TaN (P-62m), Ag on N's site, rich limits set by the pure elements or spontaneous vacancies, ignoring other compounds by DFT (r2SCAN) (remark: not checked against measurements; may not be converged with the cell's size) -> Ag impurity formation energy in the Ta-rich limit, referenced to bulk Ag 7.99 eV, Ag impurity formation energy in the N-rich limit, referenced to bulk Ag 10.69 eV
dititanium nitride (P4$_{2}$/mnm), bismuth substituting for nitrogen by RPBE on r2SCAN geometries (remark: not checked against measurements) -> defect formation energy of dissolved Bi, chemical potentials set by bulk Bi and N$_{2}$ 10.06 eV
rhodium aluminide (Pm$\bar{3}$m), osmium substituting for aluminum by optB86b-vdW on r2SCAN geometries (remark: not checked against measurements) -> Os impurity formation energy, referenced to bulk Os and bulk Al 4.48 eV
titanium monocarbide (Fm$\bar{3}$m), antimony substituting for titanium, rich limits set by the pure elements or spontaneous vacancies, ignoring other compounds by optB86b-vdW on r2SCAN geometries (remark: not checked against measurements) -> Sb impurity formation energy in the Ti-rich limit, referenced to bulk Sb 6.03 eV, Sb impurity formation energy in the C-rich limit, referenced to bulk Sb 5.16 eV
ditantalum nitride (P$\bar{3}$1m), helium interstitial, most stable site, He taken from He gas by r2SCAN+rVV10 on rescaled r2SCAN geometries (remark: not checked against measurements) -> solution energy without ZPE correction 4.72 eV, energy of solution corrected for zero-point vibrations using r2SCAN frequencies 4.82 eV
Li interstitial in a-Ta$_{4}$N, relaxed from the largest voids, mean over sites by PBEsol on r2SCAN geometries (remark: not checked against measurements; a learned potential made the glass) -> dissolution energy relative to bulk Li 0.29 eV
tungsten mononitride (Pm$\bar{3}$m), Ar bound to the W vacancy, Ar next to 3 W and 7 N, host N displaced off the lattice sites, including the vacancy's formation, Ar taken from Ar gas, removed W referred to the pure element by PBEsol on rescaled r2SCAN geometries (remark: not checked against measurements) -> solution energy without ZPE correction 7.73 eV, energy of solution corrected for zero-point vibrations using r2SCAN frequencies 7.78 eV
Ti$_{2}$CN (I4$_{1}$/amd), O bound to the C vacancy, O next to 6 Ti, one N atom moved from its own site to a site of C, including the vacancy's formation, O taken from O2 gas, removed C referred to the pure element by r2SCAN+rVV10 on rescaled r2SCAN geometries (remark: not checked against measurements) -> solution energy without ZPE correction -3.77 eV, energy of solution corrected for zero-point vibrations using r2SCAN frequencies -3.75 eV
extra Mo atom in amorphous SiOₓ with x = 1.75, charge +1, Fermi level at mid-gap, mean over cells' lowest sites by DFT (r2SCAN) (remark: not checked against measurements; the glass is a bond-switching model) -> dissolution energy relative to bulk Mo 4.78 eV, dissolution energy with respect to a free Mo atom -0.83 eV
Ta$_{5}$N$_{6}$ (P6$_{3}$/mcm), calcium substituting for tantalum, the lowest of the inequivalent sites by DFT (r2SCAN) (remark: not checked against measurements; the ideal crystal is unstable in this method) -> Ca impurity formation energy, referenced to bulk Ca and bulk Ta -0.84 eV
AlOs (Pm$\bar{3}$m), gold substituting for aluminum by RPBE on r2SCAN geometries (remark: not checked against measurements) -> Au impurity formation energy, referenced to bulk Au and bulk Al 2.87 eV
ruthenium monosilicide (Pm$\bar{3}$m), lanthanum substituting for silicon, rich limits set by the pure elements or spontaneous vacancies, ignoring other compounds by DFT (r2SCAN) (remark: not checked against measurements) -> La impurity formation energy in the Ru-rich limit, referenced to bulk La 3.01 eV, La impurity formation energy in the Si-rich limit, referenced to bulk La 3.28 eV
niobium trialuminide (I4/mmm), palladium substituting for niobium, rich limits set by the pure elements or spontaneous vacancies, ignoring other compounds by DFT (r2SCAN) (remark: not checked against measurements) -> Pd impurity formation energy in the Nb-rich limit, referenced to bulk Pd 0.80 eV, Pd impurity formation energy in the Al-rich limit, referenced to bulk Pd -1.13 eV
single W interstitial in a-C:H with 36% H content, charge +2, Fermi level at mid-gap, mean over cells' lowest sites by DD-PBE0 on r2SCAN geometries (remark: not checked against measurements; the glass is a bond-switching model; an electronic state is unsure; the glass settled further in some cells) -> dissolution energy with respect to a free W atom -0.89 eV
Nb$_{4}$N$_{3}$ (I4/mmm), boron interstitial, most stable site, B next to 6 Nb, B taken from α-rhombohedral B by RPBE on rescaled r2SCAN geometries (remark: not checked against measurements) -> solution energy without ZPE correction -0.82 eV
single Au atom inserted into an amorphous SiN:H network with 20 at.% H, charge +3, Fermi level at mid-gap, mean over cells' lowest sites by HSE06 on r2SCAN geometries (remark: not checked against measurements; the glass is a bond-switching model; the guest binds to a flaw of the glass in some cells) -> dissolution energy with respect to a free Au atom 2.50 eV